First-principles data

NbPt₃ (I4/mmm), under biaxial strain of -1.2% in the (001) plane / AM05 (remark: doubtful: the average over energy may be far from the value at the Fermi level itself, and can even change the other way) / density of electronic states g(E) within roughly 0.2 eV on either side of the Fermi level 0.533 states/eV per atom